Simulation summary

RPBE run on pseudomorphic Fe on Pd(100) (remark: the same calculation in r2SCAN+rVV10 missed its lab check on wetting; the program warned about an electronic state; the slab's magnetism may be an artefact) finished: energy change per atom on transferring metal from its unstrained bulk to monolayer 1 (negative when it wets) = 0.30 eV, change in surface energy on adding the first monolayer, relative to the bulk metal = 0.61 J/m^2, cohesive energy per atom of the first monolayer on the substrate, including film–substrate bonding, vs. free atoms (positive = bound) = 3.97 eV
rev-vdW-DF2 run on W grown pseudomorphically on Au(110) (remark: the same calculation in r2SCAN+rVV10 missed its lab check on wetting) finished: energy change per atom on transferring metal from its unstrained bulk to monolayer 1 (negative when it wets) = 2.75 eV, ΔE per atom for adding monolayer 2 from unstrained bulk metal = 0.03 eV, ΔE per atom for adding monolayer 3 from unstrained bulk metal = -0.07 eV, change in surface energy on adding the first monolayer, relative to the bulk metal = 3.65 J/m^2, cohesive energy per atom of the first monolayer on the substrate, including film–substrate bonding, vs. free atoms (positive = bound) = 5.98 eV, energy per film atom to move the first monolayer from on top of the substrate to just below its top layer = -1.10 eV
RPBE run on pseudomorphic Ru on V(100) (remark: the same calculation in r2SCAN+rVV10 missed its lab check on wetting; the slab's magnetism may be an artefact) finished: energy change per atom on transferring metal from its unstrained bulk to monolayer 1 (negative when it wets) = -0.76 eV, ΔE per atom for adding monolayer 2 from unstrained bulk metal = 1.01 eV, ΔE per atom for adding monolayer 3 from unstrained bulk metal = 0.19 eV, change in surface energy on adding the first monolayer, relative to the bulk metal = -1.33 J/m^2, cohesive energy per atom of the first monolayer on the substrate, including film–substrate bonding, vs. free atoms (positive = bound) = 6.73 eV, energy per film atom to move the first monolayer from on top of the substrate to just below its top layer = 0.05 eV
RPBE run on Nb grown pseudomorphically on Pt(111) (remark: the same calculation in r2SCAN+rVV10 missed its lab check on wetting) finished: energy change per atom on transferring metal from its unstrained bulk to monolayer 1 (negative when it wets) = -0.06 eV, ΔE per atom for adding monolayer 2 from unstrained bulk metal = 0.02 eV, ΔE per atom for adding monolayer 3 from unstrained bulk metal = 0.23 eV, change in surface energy on adding the first monolayer, relative to the bulk metal = -0.14 J/m^2, cohesive energy per atom of the first monolayer on the substrate, including film–substrate bonding, vs. free atoms (positive = bound) = 6.45 eV, energy per film atom to move the first monolayer from on top of the substrate to just below its top layer = -1.38 eV
RPBE run on coherently strained Re film on bare TiC(100) (remark: the same calculation in r2SCAN+rVV10 missed its lab check on wetting) finished: energy change per atom on transferring metal from its unstrained bulk to monolayer 1 (negative when it wets) = 1.75 eV, ΔE per atom for adding monolayer 2 from unstrained bulk metal = -0.91 eV, ΔE per atom for adding monolayer 3 from unstrained bulk metal = 0.71 eV, change in surface energy on adding the first monolayer, relative to the bulk metal = 3.00 J/m^2, cohesive energy per atom of the first monolayer on the substrate, including film–substrate bonding, vs. free atoms (positive = bound) = 5.29 eV
r²SCAN+rVV10 run on Nb grown pseudomorphically on Rh(110) (remark: this method missed its lab check on wetting; the slab's magnetism may be an artefact) finished: energy change per atom on transferring metal from its unstrained bulk to monolayer 1 (negative when it wets) = -0.73 eV, ΔE per atom for adding monolayer 2 from unstrained bulk metal = 0.30 eV, ΔE per atom for adding monolayer 3 from unstrained bulk metal = 0.22 eV, change in surface energy on adding the first monolayer, relative to the bulk metal = -1.15 J/m^2, cohesive energy per atom of the first monolayer on the substrate, including film–substrate bonding, vs. free atoms (positive = bound) = 7.49 eV, energy per film atom to move the first monolayer from on top of the substrate to just below its top layer = -0.68 eV
RPBE run on Ir grown pseudomorphically on Al(110) (remark: the same calculation in r2SCAN+rVV10 missed its lab check on wetting; the first layer mixes with or tears the substrate; includes a change of the substrate itself) finished: energy change per atom on transferring metal from its unstrained bulk to monolayer 1 (negative when it wets) = -1.70 eV, change in surface energy on adding the first monolayer, relative to the bulk metal = -2.33 J/m^2, cohesive energy per atom of the first monolayer on the substrate, including film–substrate bonding, vs. free atoms (positive = bound) = 8.23 eV
PBEsol run on Al grown pseudomorphically on Ti(0001) (remark: the same calculation in r2SCAN+rVV10 missed its lab check on wetting; the slab's magnetism may be an artefact) finished: energy change per atom on transferring metal from its unstrained bulk to monolayer 1 (negative when it wets) = -0.79 eV, ΔE per atom for adding monolayer 2 from unstrained bulk metal = -0.03 eV, ΔE per atom for adding monolayer 3 from unstrained bulk metal = 0.03 eV, change in surface energy on adding the first monolayer, relative to the bulk metal = -1.73 J/m^2, cohesive energy per atom of the first monolayer on the substrate, including film–substrate bonding, vs. free atoms (positive = bound) = 4.60 eV, energy per film atom to move the first monolayer from on top of the substrate to just below its top layer = 0.31 eV
r²SCAN+rVV10 run on Mo grown pseudomorphically on Pd(110) (remark: this method missed its lab check on wetting; the program warned about an electronic state; the slab's magnetism may be an artefact) finished: energy change per atom on transferring metal from its unstrained bulk to monolayer 1 (negative when it wets) = 0.92 eV, ΔE per atom for adding monolayer 2 from unstrained bulk metal = 0.06 eV, change in surface energy on adding the first monolayer, relative to the bulk metal = 1.38 J/m^2, cohesive energy per atom of the first monolayer on the substrate, including film–substrate bonding, vs. free atoms (positive = bound) = 5.07 eV, energy per film atom to move the first monolayer from on top of the substrate to just below its top layer = -0.92 eV
PBEsol run on W grown pseudomorphically on Zn(0001) (remark: the same calculation in r2SCAN+rVV10 missed its lab check on wetting) finished: energy change per atom on transferring metal from its unstrained bulk to monolayer 1 (negative when it wets) = 1.73 eV, ΔE per atom for adding monolayer 2 from unstrained bulk metal = 0.71 eV, ΔE per atom for adding monolayer 3 from unstrained bulk metal = 0.78 eV, change in surface energy on adding the first monolayer, relative to the bulk metal = 4.73 J/m^2, cohesive energy per atom of the first monolayer on the substrate, including film–substrate bonding, vs. free atoms (positive = bound) = 7.42 eV, energy per film atom to move the first monolayer from on top of the substrate to just below its top layer = -0.54 eV
RPBE run on pseudomorphic Cu on Pd(111) (remark: the same calculation in r2SCAN+rVV10 missed its lab check on wetting; the program warned about an electronic state; the slab's magnetism may be an artefact) finished: energy change per atom on transferring metal from its unstrained bulk to monolayer 1 (negative when it wets) = -0.02 eV, ΔE per atom for adding monolayer 2 from unstrained bulk metal = 0.03 eV, ΔE per atom for adding monolayer 3 from unstrained bulk metal = 0.10 eV, change in surface energy on adding the first monolayer, relative to the bulk metal = -0.04 J/m^2, cohesive energy per atom of the first monolayer on the substrate, including film–substrate bonding, vs. free atoms (positive = bound) = 3.05 eV, energy per film atom to move the first monolayer from on top of the substrate to just below its top layer = -0.23 eV
r²SCAN+rVV10 run on pseudomorphic Ta on bare MgO(100) (remark: this method missed its lab check on wetting) finished: energy change per atom on transferring metal from its unstrained bulk to monolayer 1 (negative when it wets) = 2.52 eV, ΔE per atom for adding monolayer 2 from unstrained bulk metal = -0.08 eV, ΔE per atom for adding monolayer 3 from unstrained bulk metal = 0.22 eV, change in surface energy on adding the first monolayer, relative to the bulk metal = 4.58 J/m^2, cohesive energy per atom of the first monolayer on the substrate, including film–substrate bonding, vs. free atoms (positive = bound) = 5.79 eV
rev-vdW-DF2 run on Ag grown pseudomorphically on Rh(110) (remark: the same calculation in r2SCAN+rVV10 missed its lab check on wetting) finished: energy change per atom on transferring metal from its unstrained bulk to monolayer 1 (negative when it wets) = -0.48 eV, ΔE per atom for adding monolayer 2 from unstrained bulk metal = -0.01 eV, ΔE per atom for adding monolayer 3 from unstrained bulk metal = 0.05 eV, change in surface energy on adding the first monolayer, relative to the bulk metal = -0.75 J/m^2, cohesive energy per atom of the first monolayer on the substrate, including film–substrate bonding, vs. free atoms (positive = bound) = 3.24 eV, energy per film atom to move the first monolayer from on top of the substrate to just below its top layer = 1.30 eV
r²SCAN+rVV10 run on pseudomorphic Nb on Pd(100) (remark: this method missed its lab check on wetting; the slab's magnetism may be an artefact) finished: energy change per atom on transferring metal from its unstrained bulk to monolayer 1 (negative when it wets) = 0.07 eV, ΔE per atom for adding monolayer 2 from unstrained bulk metal = -0.36 eV, change in surface energy on adding the first monolayer, relative to the bulk metal = 0.16 J/m^2, cohesive energy per atom of the first monolayer on the substrate, including film–substrate bonding, vs. free atoms (positive = bound) = 6.69 eV, energy per film atom to move the first monolayer from on top of the substrate to just below its top layer = -1.23 eV
RPBE run on Al grown pseudomorphically on Ag(100) (remark: the same calculation in r2SCAN+rVV10 missed its lab check on wetting) finished: energy change per atom on transferring metal from its unstrained bulk to monolayer 1 (negative when it wets) = 0.24 eV, ΔE per atom for adding monolayer 2 from unstrained bulk metal = -0.12 eV, ΔE per atom for adding monolayer 3 from unstrained bulk metal = 0.05 eV, change in surface energy on adding the first monolayer, relative to the bulk metal = 0.43 J/m^2, cohesive energy per atom of the first monolayer on the substrate, including film–substrate bonding, vs. free atoms (positive = bound) = 2.92 eV, energy per film atom to move the first monolayer from on top of the substrate to just below its top layer = -0.42 eV
r²SCAN+rVV10 run on V grown pseudomorphically on Ir(110) (remark: this method missed its lab check on wetting) finished: energy change per atom on transferring metal from its unstrained bulk to monolayer 1 (negative when it wets) = -1.40 eV, ΔE per atom for adding monolayer 2 from unstrained bulk metal = 0.38 eV, ΔE per atom for adding monolayer 3 from unstrained bulk metal = -0.27 eV, change in surface energy on adding the first monolayer, relative to the bulk metal = -2.16 J/m^2, cohesive energy per atom of the first monolayer on the substrate, including film–substrate bonding, vs. free atoms (positive = bound) = 6.31 eV, energy per film atom to move the first monolayer from on top of the substrate to just below its top layer = -0.04 eV